Calculated properties

gaseous WH2Cl4⁻, doublet, anion of: tetrachlorodihydridotungsten by ωB97X-D3(BJ) -> widest Cl–W–H angle 139 °, bond angle ∠(H–W–H) 59 °
gaseous WHCl5⁻, doublet, anion of: pentachlorohydridotungsten by ωB97X-D3(BJ) -> widest Cl–W–H angle 158 °